Simulation summary

According to dielectric-dependent PBE0, amorphous SiTiO4/single-layer WS2 (remark: a learned potential made the glass; this method failed its lab check) has a calculated energy gap of the insulator of 6.580 eV.